Calculated properties

DD-r2SCANH run on ordered Ge0.5Si0.5C (P-4m2, No. 115), at 8 GPa finished: calculated E_g (direct) = 2.940 eV
DFT (PBEsol) run on K2CaCd2Te4 (C2/m) finished: calculated E_g (direct) = 1.239 eV